Calculated properties

When P-3m1 CaI2(0001) on Cmc21 HfGeTe4(010) is calculated with r²SCAN+rVV10, the separation work is 0.140 J m-2, the shortest film–substrate distance is 3.84 Å and the interfacial dipole shift is -0.0710 eV. We ran r²SCAN+rVV10 with HSE06 band edges on cubic BaZrO₃(100)/cubic PtP₂(100) and found that its valence band offset of BaZrO₃ with respect to PtP₂ is -2.18 eV and its conduction band offset of BaZrO₃ with respect to PtP₂ is 0.738 eV.